KTaxNb1−xO3 (x = 0.25)/lanthanum scandate heterojunction on a (001) YScO3 substrate by a dielectric-dependent hybrid+SOC (remark: this method failed a lab check: barrier for electrons) -> electron barrier from the first layer into the second 3.193 eV
GaAs1−xPx (x = 0.125)/Al0.8125Ga0.1875As0.8125P0.1875 heterojunction on a (001) GaAs0.625P0.375 substrate by HSE06+SOC -> electron barrier from the first layer into the second -0.139 eV, hole barrier from the first layer into the second 0.521 eV, calculated first layer's gap 1.514 eV, calculated second layer's gap 1.896 eV
potassium tantalate/barium stannate heterojunction on a (001) NdScO3 substrate by a dielectric-dependent hybrid+SOC (remark: this method failed a lab check: barrier for electrons) -> electron barrier from the first layer into the second -0.453 eV
aluminum nitride/AlxGa1−xN (x = 0.4375) heterojunction on a (0001) AlN substrate by HSE06+SOC -> electron barrier from the first layer into the second -0.895 eV, calculated first layer's gap 5.636 eV, calculated second layer's gap 4.265 eV